Simulation summary

Task: estimate the DFT-PBEsol result for tetragonal CsK₂OCl (P4/mbm) (remark: doubtful).
Answer: harmonic mean of the directional hole effective masses 0.825 m_0

Task: estimate the AK13 result for orthorhombic Li₁₂As₂BiP (Imm2) (-1.2% [010] uniaxial strain) (remark: doubtful).
Answer: harmonic mean of the directional hole effective masses 0.520 m_0

Q: What does DFT-PBEsol give for monoclinic K₂CaMn₂Te₄ (Cm) (remark: doubtful)?
A: The harmonic mean of the directional hole effective masses is 0.750 m_0.

Task: estimate the rev-vdW-DF2 result for rhombohedral Lu₂CCl₂ (R3̄m) (+2% [11̄00] uniaxial strain) (remark: doubtful).
Answer: harmonic mean of the directional hole effective masses 0.942 m_0

Task: estimate the GLLB-SC result for rhombohedral NaLi₂Rh₃S₆ (R3̄) (-0.8% [0001] uniaxial strain).
Answer: harmonic mean of the directional hole effective masses 1.455 m_0

Task: estimate the r2SCAN+rVV10 result for triclinic C₆H₄F₈N₂O₆ (P1̄) (remark: doubtful).
Answer: harmonic mean of the directional hole effective masses 4.963 m_0

Q: What does DFT (LDA) give for triclinic C₉H₅N (P1̄)?
A: The harmonic mean of the directional hole effective masses is 3.019 m_0.

Q: What does HSE06+D3 give for tetragonal CBrN (P4/nmm) (remark: doubtful)?
A: The harmonic mean of the directional hole effective masses is 2.769 m_0.